Computed values

Compound, Space group, System, Functional, Remark, Result
amorphous In-Ga-Zn-O (In:Ga:Zn = 1:2:1), -, "Zn atom (bonded to 5 O; 3.83 Å from the defect) at interstitial H (charge -1; as H on metal; nearest metals Ga at 1.6 Å, Ga at 1.8 Å, Ga at 2.8 Å, In at 3.0 Å and Ga at 3.2 Å)", HSE06 on r²SCAN geometries, such values missed their lab check; a learned potential made the glass; usually not the lowest form at this charge, ⁶⁷Zn NQCC (C_Q) 19.0 MHz
amorphous In-Ga-Zn-O (In:Ga:Zn = 3:2:1), -, "In atom (bonded to 6 O at 2.09 to 2.43 Å), defect-free quenched configuration #5", LAK on r²SCAN geometries, "such values missed their lab check, which had only other elements; a learned potential made the glass", C_Q(¹¹⁵In) 206 MHz
a Ga dangling bond (backed by three As) near the interface of Al2O3 on In0.5Ga0.5As(110), -, "1.2 Å into the In0.5Ga0.5As from interface 1, the upper (110) face of In0.5Ga0.5As against Al2O3, total charge 0, reaction: Ga• + H2 → Ga-H + H", r²SCAN + harmonic transition-state theory, "one path at one site in one model; the released atom ends up bonded, not free; only H's modes are counted; no tunnelling; not checked against measurements", forward H/D kinetic isotope effect at 125 °C 4.4; forward H/D kinetic isotope effect at 400 °C 2.8
rutile TiO2, P42/mnm, "F on O's site next to Mg on Ti's site, charge 0, spin 1/2, about C1 symmetry, nucleus: Ti with 5 O at 1.81 to 2.06 Å and 1 F at 2.09 Å, 2.06 Å from the atom with the most spin", DFT-HSE06, this charge is never the stable one, p-orbital spin population in the atom's PAW sphere -0.003 electrons; Nd↑ − Nd↓ in the atom's PAW sphere -0.021 electrons
hydroxylated α-Al₂O₃(0001) termination with 15.3 μ-OH/nm², -, "C atom (in a molecule with no bond to the surface; bonded to 3 H and O) of intact adsorbed Hf(MeCp)2Me(OMe), 0.73 nm⁻² coverage", PBEsol ΔSCF on r²SCAN+rVV10 geometries, not checked against measurements, core-level C 1s binding-energy shift (relative to C bonded to 3 H and O in gaseous Hf(MeCp)2Me(OMe)) -1.17 eV
orthorhombic Au₂Ca, Imma, -, LAK, not checked against measurements, spin-summed Fermi surface area 18.9 Å⁻²; Fermi velocity averaged over the Fermi surface 9.30 ×10⁵ m/s; N(EF) 0.295 states/(eV atom)
orthorhombic ZrSi₂, Cmcm, "C49 (axes c < a < b), relaxed uniaxial tension in the [100] direction", DFT-r2SCAN, -, minimum eigenvalue of the acoustic tensor at 7.5% tensile strain 64.2 GPa
interstitial O near the interface of amorphous HfO2 on amorphous InGaZn4O7, -, "1.6 Å into the amorphous HfO2 from interface 2, bonded to 1 O at charge +2, bonded to 1 Hf + 1 In + 2 Zn at charge -2", DFT-HSE06, one site in one model; the defect moves or rebonds away from this site; its depth differs with its charge; this method missed its lab check, effective correlation energy U for defect charge q = 0 -0.05 eV; effective correlation energy U for defect charge q = -1 0.08 eV
alpha-quartz SiO₂, P3₂21, "N-Na pair (N_{O}–Naᵢ), global-minimum configuration found for each charge state", DFT-HSE06, not checked against measurements, "relaxation volume at charge +1, Fermi level at the top of the valence band 17.1 Å³; Ω_rel for q = +1 with EF at the conduction-band minimum 34.0 Å³"
reaction Rh(CH2CHCHCH2)Cp(g) + 1/2 CH3OH(g) → Rh(s) + CpH(g) + CH2CHCHCH2(g) + 1/2 HCHO(g), -, -, r²SCAN+rVV10//rev-vdW-DF2, "this method missed its lab check, putting depositions too far uphill", "reaction energy from total electronic energies 0.66 eV; reaction free energy ΔG(T = 200 °C, pi = 1 bar for each gas) -0.30 eV; reaction free energy ΔG(T = 300 °C, pi = 1 bar for each gas) -0.48 eV; reaction free energy ΔG(T = 400 °C, pi = 1 bar for each gas) -0.65 eV"
Si diffusion along the Σ3 (111)[1-10] symmetric tilt grain boundary in fcc Cu, -, -, RPBE, the same calculation in r2SCAN missed its lab check, "[11̄0] diffusion activation energy, migration plus any defect formation 1.53 eV; [112̄] diffusion activation energy, migration plus any defect formation 1.53 eV; change in diffusion activation energy from bulk to boundary (direction of lowest activation energy) -0.03 eV; activation energy in the easiest direction minus the bulk value, plus the segregation energy -0.04 eV"
polar orthorhombic (Pca21) HfO2 with Sr on 6.25% of the cation sites and Nb on 12.5% of the cation sites, -, "stress-free, one quasi-random Hf26Nb4Sr2O64 cell, uniform polarization reversal with oxygen crossing the cation planes, through Pbcm", DFT-PBEsol, not checked against measurements, ferroelectric switching energy barrier 147.6 meV per formula unit; energy difference between the reversed and initial states at fixed dopant positions 0.1 meV per formula unit; Ps = ΔP/2 along the c axis 71.8 μC/cm2
orthorhombic TiSi, Pnma, "vacancy-assisted Mo migration, on the Ti site, paired with a V_Ti, axes b < c < a", PBEsol on r²SCAN geometries, not checked against measurements; activation energies built on it missed their lab check, "Em along [010] 3.92 eV; upper bound on the migration barrier for three-dimensional diffusion 4.14 eV; highest saddle-point energy for solute jumps, relative to the most stable solute–vacancy pair 3.92 eV"
amorphous indium zinc oxide with an atomic In:Zn ratio of 1:3, -, "O atom (of a hydroxyl; neighbours Zn at 2.02 Å (which has 4 O), Zn at 2.06 Å (4 O), In at 2.20 Å (5 O); H at 0.990 Å; 0.99 Å from the defect) at interstitial H (charge +1; as a hydroxyl; nearest metals Zn at 2.4 Å, Zn at 2.4 Å, Zn at 2.6 Å, Zn at 2.6 Å and In at 2.6 Å), spectrum broadened by 1 eV, photon energies calibrated using the experimental ZnO peak", r²SCAN with a full core hole, such values missed their lab check; a learned potential made the glass, leading-edge position of the O K-edge XAS at σ_abs = 0.25 Mb 533.53 eV; center of gravity of the O K-edge absorption from 528 to 548 eV 539.44 eV; position of the only O K-edge absorption peak 538.5 eV
SiO₂-covered GaN(11̄00), -, Si atom (bonded to 3 O at 1.59 to 1.71 Å and 1 N at 1.73 Å; 3.1 Å from the defect's centre; 0.9 Å into the amorphous SiO2 from the interface) at a Ga dangling bond (backed by three N) with added H (charge +2; 0.3 Å into the amorphous SiO2 from the interface) in a stack, r²SCAN ΔSCF on HSE06 geometries, atoms' shifts narrowly missed their lab check; one small model of the interface; the passivant doesn't stay bonded at the defect; a bond of the stack has broken; the defect has rebonded away from its first site; the frozen core made Si's shifts 12% too large in test molecules, Si 2p core-level shift relative to the same atom in the defect-free structure 1.99 eV
clean GaN(112̄0) surface, -, "reaction AsH3(g) → AsH2* + H* (dissociative adsorption; AsH2 goes to the Ga atom and H to the N atom) at two bonded surface atoms (bare Ga and bare N), simulation cell of area 1.14 nm²", r²SCAN+rVV10, -, ΔE_ZPE for the forward barrier from the adsorbed state -0.12 eV; ZPE correction to the TS energy (relative to separated reactants) -0.05 eV; zero-point energy correction to the adsorption energy before reaction 0.07 eV; zero-point-energy change from the separated reactants to the product 0.13 eV
a free-standing (100) film of 8 cation layers cut from polar orthorhombic (Pmn21) HfO2, -, "indexed on a 3.4 × 5.1 × 3.8 Å cell, with 2 H2O taken up on each face per 39 Å² cell", r²SCAN+rVV10, not checked against measurements, average bond length d_avg in cation layer 1 from the surface (mean of both sides of the slab) 2.077 angstrom; average bond length d_avg in cation layer 2 from the surface (mean of both sides of the slab) 2.131 angstrom; average bond length d_avg in cation layer 3 from the surface (mean of both sides of the slab) 2.131 angstrom; average bond length d_avg in cation layer 4 from the surface (mean of both sides of the slab) 2.128 angstrom
wurtzite ZnO with 25% Ca on the cation sublattice, -, "(0001) film, εxx = εyy = 0%, single SQS cell (Zn₃₆Ca₁₂O₄₈), lowest unconstrained switching pathway found, 48 f.u. switched", DFT (LDA), not checked against measurements, ferroelectric switching energy barrier 46.4 meV per formula unit
decomposition of surface-bound MoOCl₃ to surface-bound MoOCl₂ and Cl on Mo(110) with 10.7 coadsorbed CO per nm², -, A = 1.12 nm², r²SCAN+rVV10//rev-vdW-DF2, the same calculation in rev-vdW-DF2 missed its lab check on clean surfaces' barriers; the saddle has no imaginary mode on a rigid slab; the top lies below the separated reactants or products, "saddle-point energy with respect to the gaseous reactant -1.62 eV; coverage-induced shift of the transition-state energy from its clean-surface value, both relative to the gas phase 3.95 eV"
"GaAs(100)-(2×2), ending in As-S pairs", -, "recoil ejection of Ga from the surface, kick along the outward normal to Ga, 3 Ga-As and 1 Ga-S bonds to the surface, 1.50 Å below the highest atom, 1.28 nm² cell at 0 K", r²SCAN molecular dynamics, not checked against measurements, "estimated kinetic energy remaining in the outward motion of Ga once free of the surface, given a recoil of 9.38 eV 0.61 eV"
nickel impurity at the (112̄3)[11̄00] symmetric tilt boundary in hexagonal close-packed ruthenium, -, "one solute per 0.83 nm² of GB, occupying the Ru site that is most compressed", DFT-r2SCAN, this method missed its lab check, energy change on moving the solute from a substitutional site in bulk Ru to the segregation site -0.18 eV
polar orthorhombic Hf₀.₂₅Zr₀.₇₅O₂ (space group 29) with cation-site Mg at 3.12% and compensating O vacancies on 1.56% of the O sublattice, -, "no applied stress, one SQS realization with cell contents Zr₂₄Hf₇MgO₆₃", DFT (LDA), not checked against measurements, a 5.196 angstrom; lattice constant b 5.005 angstrom; unit-cell dimension along the c axis 5.034 angstrom
"Mg-substituted GaAlAs₂ (P-4m2, 12.5% of the Al sublattice, dopant concentration 1.4×10²¹ cm⁻³)", -, "ordered-alloy model without spin-orbit coupling, periodic arrangement of neutral dopant atoms, undoped bulk r2SCAN cell dimensions", LAK on r²SCAN geometries, not checked against measurements, position of the Γ conduction-band minimum relative to Ec before doping 0.142 eV; change from undoped to doped in the band-edge-referenced energy of the conduction valley at k = 0 -0.022 eV; energy of the conduction valley at 0.94 of the way from Γ to M relative to the band edge in the undoped host 0.247 eV; change on doping of the conduction-band valley energy at 0.94 from Γ to M relative to EC 0.027 eV
monoclinic ZrO₂, P2₁/c, "Hf-N pair (Hf_{Zr}–N_{O}), charge +2, spin 1/2, on the O site with 3 Zr at a mean 2.09 Å, about C1 symmetry, nucleus: Zr with 7 O at 2.03 to 2.29 Å, 3.12 Å from the atom with the most spin", DD-PBE0 on HSE06 geometries, -, quadrupolar coupling constant of ⁹¹Zr -34.7 MHz; site spin magnetisation (Voronoi-cell integration) 0.011 electrons
the reaction WF6* + Al* → WF5* + AlF* on W(110), -, -, r²SCAN+rVV10//rev-vdW-DF2, "this method puts whole depositions too far uphill; an adsorbed state has a lower form, perhaps behind a barrier", reaction energy at infinite separation of the adsorbed species -2.92 eV
amorphous In-Ga oxide (In:Ga = 1:5), -, "O atom (bonded to 3 Ga; 2.73 Å from the defect) at an O vacancy with one H 4.1 Å away (charge +1; as H on metal; the missing O was bonded to 3 Ga; the metals nearest to the vacant site are Ga at 2.2 Å, Ga at 2.6 Å, Ga at 2.9 Å, Ga at 3.1 Å and Ga at 3.1 Å)", DFT-r2SCAN, such values missed their lab check; a learned potential made the glass, ¹⁷O quadrupolar coupling constant C_Q 6.86 MHz; asymmetry parameter η of the electric field gradient tensor 0.38
surface reaction CoCl₂* → CoCl* + Cl* on silicon-terminated CoSi₂(111) precovered with 5.4 CH₃/nm², -, A = 1.12 nm², optB88-vdW//rev-vdW-DF2, the same calculation in rev-vdW-DF2 missed its lab check on clean surfaces' barriers; the surface itself rearranges; the layer rearranges into a lower form than its reference; the saddle has no imaginary mode on a rigid slab, "forward barrier Ea,fwd, referenced to the adsorbed reactant 0.48 eV; ETS − E(separately adsorbed products) 0.95 eV"
Hacac on Ir(100), -, Hacac: acetylacetone (enol), r²SCAN+rVV10//rev-vdW-DF2, the same calculation in rev-vdW-DF2 missed its lab check on binding energies, "adsorption Gibbs free energy ΔG_ads(T, p) at T = 200 °C and p = 10 Pa, harmonic approximation -1.20 eV; adsorption Gibbs free energy ΔG_ads(T, p) at T = 300 °C and p = 10 Pa, harmonic approximation -0.88 eV; adsorption Gibbs free energy ΔG_ads(T, p) at T = 400 °C and p = 10 Pa, harmonic approximation -0.56 eV"
clean Ta(110), -, "ordered monolayer of the sulfonic acid C12H26O3S (R-SO3H → RSO3* + ½ H2, R = dodecyl)", rev-vdW-DF2, this kind of calculation missed its lab check, "surface coverage that minimizes the energy per molecule (out of 3.72, 4.35 and 5.21) 3.72 molecules/nm²"
amorphous In-Ga oxide (In:Ga = 2:1), -, "O atom (neighbours In at 2.16 Å (which has 5 O), In at 2.21 Å (6 O), In at 2.22 Å (6 O), In at 2.31 Å (5 O)), defect-free, quenched sample 3, 1 eV broadening, energy scale calibrated to ZnO's measured peak", r²SCAN with half a core hole, not checked against measurements; a learned potential made the glass, "O K-edge XANES peak height (absolute cross section, peak 1 of 3) 1.66 Mb; cross section at the 2nd of 3 maxima in the O K-edge NEXAFS 0.81 Mb; absolute height of the 3rd of 3 oxygen K-edge absorption peaks 0.38 Mb"
Zn2SnO4 (P4122) with Al on 12.5% of the Zn sites (3.1×10²¹ cm⁻³), -, "periodic array of neutral dopants, site beside 6 O, at the undoped r2SCAN lattice, no spin-orbit coupling", HSE06 on r²SCAN geometries, this method missed its lab check, optical effective mass of the conduction electrons 0.571 m0; Drude plasma frequency 2.73 eV
rhombohedral GaInZnO₄, R3m, "B at an interstitial site (Bᵢ), orientationally averaged, ordered configuration, +3 charge state, without scattering by free carriers", HSE06 (partly with r²SCAN force constants) + T-matrix and Boltzmann transport, "the same calculation in r2SCAN missed its lab check on dopants that give free carriers; the defect's scattering is probably a little low; the real, disordered material conducts heat much less well", "lattice thermal conductivity κL (300 K, 1e17 defects/cm³) 24.6 W/(m K); lattice component of the thermal conductivity at 300 K with 1 × 10¹⁸ defects per cm³ 24.3 W/(m K); κph (T = 300 K, n_def = 1 × 10¹⁹ cm⁻³) 21.9 W/(m K); lattice thermal conductivity at 300 K for a defect concentration of 1 × 10²⁰ cm⁻³ 14.3 W/(m K)"